diamond cubic Si in Fd-3m, $\mathrm{H_{i}}$–$\mathrm{Sn_{Si}}$ pair, charge -1, C3v symmetry, local vibrational mode: the highest of 2, mainly a stretch of Si-H
functional: r²SCAN
remark: rough, as the stretch pulls hard on its neighbours
harmonic wavenumber: 1389 cm^-1
harmonic vibrational frequency (64-site supercell, single k-point): 1388 cm^-1
harmonic wavenumber with deuterium substituted for the hydrogen atom of the defect: 994 cm^-1